First-principles data

## 4H-silicon carbide (P6_3mc), Ga(Si)-C(i) associate, 4H polytype, charge 0, spin 1/2, on the quasi-cubic site of Si, about Cs symmetry, nucleus: Si with 4 C at 1.79 to 1.86 Å, 1.79 Å from the atom with the most spin, mean of 2 alike
r2SCAN on HSE06 geometries results
site spin magnetisation (Voronoi-cell integration): 0.053 electrons

## HfO2 (Pca21), Si on Hf's site next to Si on Hf's site, charge -1, spin 1/2, about C1 symmetry, nucleus: Hf with 7 O at 2.05 to 2.68 Å, 3.24 Å from the atom with the most spin
DFT-HSE06 results
remark: this charge is never the stable one; the electron may be partly the host's own
site spin magnetisation (Voronoi-cell integration): 0.005 electrons
integrated d spin density inside the atomic PAW sphere: 0.005 electrons